DFT results

Bi$_8$Se$_3$ [R-3m, rhombohedral] by r2SCAN+rVV10 → calculated E$_g$ 0.00 eV